{"compound": "Ta2Mo2GeSi7", "space_group": "Imm2", "method": "PET-OMat-S (machine-learned potential)", "Hill-averaged shear modulus G_H [GPa]": 140.2, "VRH Young's modulus [GPa]": 334.6, "ν_VRH": 0.194, "polycrystalline longitudinal sound velocity [km/s]": 6.825, "transverse elastic wave velocity in the polycrystal [km/s]": 4.206, "elastic Debye temperature θ_D [K]": 568.2}
{"compound": "LiPtCu", "space_group": "Imma", "method": "LDA", "remark": "doubtful: it includes the strain energy of another functional's geometry", "formation energy per atom [eV atom⁻¹]": -0.28}
{"compound": "GeBiSbTe4", "space_group": "R3m", "system": "-0.8% uniaxial strain along [1-100]", "method": "LDA", "volume per atom [Å³ per atom]": 29.5}
{"compound": "BaAg2O2", "space_group": "I41/amd", "system": "+1% biaxial strain in the (110) plane", "method": "PW91", "volume per atom [Å³ per atom]": 19.5}
{"compound": "TiTa2W2Cr", "space_group": "C2/m", "system": "+2.4% uniaxial strain along [100]", "method": "PBEsol", "D(E) averaged from about 0.2 eV below to about 0.2 eV above E_F [states/eV per atom]": 0.441, "E(ε) − E(0) [meV/atom]": 7.544, "longitudinal stress in uniaxial tension (+) or compression (−) [GPa]": 6.309}
{"compound": "WMoAl10", "space_group": "P312", "system": "at 12 GPa", "method": "PW91", "D(E) averaged from about 0.4 eV below to about 0.4 eV above E_F [states/eV per atom]": 0.167}
{"compound": "InSc3O6", "space_group": "Cm", "method": "PBE", "conduction-band effective mass [m₀]": 0.60}
{"compound": "WTe2", "system": "sheet, +2% biaxial strain in its plane", "method": "Stillinger-Weber (force field)", "E(ε) − E(0) [meV/atom]": 9.168, "average in-plane stress σ_2D (+ tensile, − compressive) [N/m]": 1.915}
{"compound": "V2Cr2O3F9", "space_group": "C2", "method": "r2SCAN", "magnetization M [μB per atom]": 0.44}
{"compound": "Pt5Pd3Si8", "space_group": "Pm", "system": "at 4.5 GPa", "method": "PBEsol", "a-axis length [Å]": 5.517, "b [Å]": 3.533, "c-axis lattice parameter [Å]": 11.85, "calculated density [g/cm^3]": 10.92, "⟨d_NN⟩ [Å]": 2.416}
{"compound": "LiGaMo2O8", "space_group": "P-1", "method": "PBEsol", "remark": "doubtful: two programs disagree under PBEsol", "direction-averaged hole mass m_h (harmonic mean) [m₀]": 5.517}
{"compound": "Mn2AlB2 MAB phase", "space_group": "Cmmm", "system": "spins alternating (001) planes", "method": "PBE", "calculated density [g/cm^3]": 5.783, "⟨d_NN⟩ [Å]": 2.009}
{"compound": "MnFe2Pt4Ni5", "space_group": "Pmmm", "system": "-2% uniaxial strain along [100]", "method": "PBEsol", "a-axis length [Å]": 3.567, "b [Å]": 3.732, "c-axis lattice parameter [Å]": 11.15, "calculated density [g/cm^3]": 13.88, "⟨d_NN⟩ [Å]": 2.536, "shortest Mn–neighbor distance in the first coordination shell [Å]": 2.567}
{"compound": "CSiGe", "space_group": "Cm", "method": "PBE", "calculated density [g/cm^3]": 4.319, "⟨d_NN⟩ [Å]": 1.853, "a-axis length [Å]": 11.44, "b [Å]": 3.352, "c-axis lattice parameter [Å]": 4.999, "lattice angle β of the conventional cell [°]": 115.3}
{"compound": "Hf3ZrO8", "space_group": "P-42m", "method": "PBEsol", "conduction-band effective mass [m₀]": 0.85}
{"compound": "tungsten disulfide", "space_group": "Fd-3m", "system": "on the lattice of SnS2", "method": "PBEsol", "C11 [GPa]": 19.91, "C12 [GPa]": -12.33, "C44 [GPa]": 8.15}
{"compound": "Sb6S2Se3Te4", "space_group": "Cm", "method": "PBE+D3", "volume per atom [Å³ per atom]": 29.3}
{"compound": "In2PSb", "space_group": "P-4m2", "method": "PBE", "remark": "doubtful", "C44 [GPa]": 30.02, "ν_VRH": 0.297, "empirically estimated Vickers hardness [GPa]": 3.339, "polycrystalline longitudinal sound velocity [km/s]": 3.862, "transverse elastic wave velocity in the polycrystal [km/s]": 2.076, "elastic Debye temperature θ_D [K]": 219.8}
{"compound": "In2AlSbAs2", "space_group": "P3m1", "method": "PET-OMAD-S (machine-learned potential)", "Hill-averaged shear modulus G_H [GPa]": 23.55, "VRH Young's modulus [GPa]": 61.25, "C11 [GPa]": 82.68, "C12 [GPa]": 34.81, "C13 [GPa]": 30.96, "C33 [GPa]": 102.8}
{"compound": "titanium orthosilicate", "space_group": "I-4", "method": "PBEsol", "Hill-averaged shear modulus G_H [GPa]": 25.40, "VRH Young's modulus [GPa]": 70.36, "C11 [GPa]": 140.5, "C12 [GPa]": 73.00, "C13 [GPa]": 91.58, "C33 [GPa]": 127.1}
{"compound": "Cs2TlBiBr6", "space_group": "Fm-3m", "system": "+1.5% biaxial strain in the (001) plane", "method": "HSE06", "calculated band gap [eV]": 2.44}
{"compound": "Li6CdCl8", "space_group": "Fm-3m", "method": "HSEsol", "calculated minimum direct energy gap [eV]": 5.517}
{"compound": "BSb3As4", "space_group": "Amm2", "method": "MACE-MPA-0 (machine-learned potential)", "remark": "doubtful: it relaxed to a cell whose proportions differ from the given one's by over 8%", "softest optical mode frequency at q = 0 (negative if unstable) [cm-1]": 15.12}
{"compound": "WMo2Si6", "space_group": "C222", "system": "+2% biaxial strain in the (010) plane", "method": "rSCAN", "E(ε) − E(0) [meV/atom]": 16.64, "average in-plane normal stress (+ tensile, − compressive) [GPa]": 9.750}
{"compound": "B7N4P3", "space_group": "R3m", "method": "r2SCAN", "D(E) averaged from about 0.4 eV below to about 0.4 eV above E_F [states/eV per atom]": 0.034}
{"compound": "bcc tantalum", "method": "PET-OMAD-S (machine-learned potential)", "polycrystalline longitudinal sound velocity [km/s]": 3.528, "transverse elastic wave velocity in the polycrystal [km/s]": 1.230, "elastic Debye temperature θ_D [K]": 159.9, "experiment": "longitudinal speed of sound 4.16 km/s (300 K, Hill average of single-crystal elastic constants), transverse speed of sound 2.066 km/s (cubic, 0 K), Debye temperature 231 K (calorimetric, low-temperature limit, normal state)"}
{"compound": "GeSiO4", "space_group": "Fmmm", "system": "at 8 GPa", "method": "GLLB-SC", "remark": "doubtful", "direction-averaged hole mass m_h (harmonic mean) [m₀]": 2.396}
{"compound": "SbGa2P2As", "space_group": "Imm2", "system": "-2% biaxial strain in the (100) plane", "method": "PBE", "D(E) averaged from about 0.2 eV below to about 0.2 eV above E_F [states/eV per atom]": 0.171, "E(ε) − E(0) [meV/atom]": 7.785, "average in-plane normal stress (+ tensile, − compressive) [GPa]": -2.598}
{"compound": "Hf3ZrS8", "space_group": "I-42m", "method": "PBEsol", "volume per atom [Å³ per atom]": 19.9}
{"compound": "SrCaHf2O6", "space_group": "Imm2", "method": "TASK", "remark": "doubtful", "direction-averaged hole mass m_h (harmonic mean) [m₀]": 2.032}
{"compound": "MoReSe4", "space_group": "P-6m2", "method": "rev-vdW-DF2", "a-axis length [Å]": 3.299, "c-axis lattice parameter [Å]": 12.87, "calculated density [g/cm^3]": 8.186, "⟨d_NN⟩ [Å]": 2.537}
{"compound": "CsAg3O2", "space_group": "P-3m1", "method": "PBE", "a-axis length [Å]": 5.794, "c-axis lattice parameter [Å]": 5.665, "calculated density [g/cm^3]": 4.926, "⟨d_NN⟩ [Å]": 2.356}